{"compound": "Mn diffusion along the Σ19 (331)[1-10] symmetric tilt grain boundary in fcc Cu", "method": "RPBE", "remark": "the same calculation in r2SCAN missed its lab check", "segregation energy from the Cu lattice interior, most stable bulk site as reference (negative = stable segregation) [eV]": -0.15}